Calculated properties

Mg on Ba's site in BaMg(CO3)2 (R-3) was studied in r2SCAN with HSE06 band edges (remark: further charges may be stable), where its (+/0) defect level above the top of the valence band equals 1.42 eV and its (+/0) defect level below the bottom of the conduction band equals 4.84 eV. The (111) surface plane of CaCoTe2O8 (Cmmm) (outermost layer half a layer of CoO2, subsurface O, from the bulk band edges) was studied in r2SCAN+U, where its VBM depth below vacuum equals 6.42 eV. Ba2IrO5 (Pnma) was studied in r2SCAN, where its V/N equals 15.1 Å3/atom. Bi_Si-C_i in elemental silicon (Si) was studied in r2SCAN (remark: at or just beyond a band edge in HSE06), where its (2+/+) defect level above the top of the valence band equals -0.16 eV. The (110) surface plane of SrCoZn2Ga (P4/mmm) (outermost layer half a layer of Zn, subsurface SrCoGa) was studied in r2SCAN, where its surface energy equals 1.03 J m-2. A N_O center in Li4InAsO6 (C2) (site 4c at 0.22 0.3 0.73) was studied in r2SCAN with HSE06 band edges, where its (+/0) defect level above the top of the valence band equals 1.18 eV, its (+/0) defect level below the bottom of the conduction band equals 3.71 eV, its (0/−) defect level above the top of the valence band equals 2.37 eV and its (0/−) defect level below the bottom of the conduction band equals 2.52 eV. Within r2SCAN, the (11-2) surface of BaGe(AsO4)2 (C2/m) (ending in O over O, O, O and BaGeAs2) is found to have a theoretical energy gap at the surface of 3.44 eV. Within r2SCAN, the (001) surface of eta-AuSn4 (Ccce) (ending in 2 Sn over Au) is found to have a work function of 4.26 eV.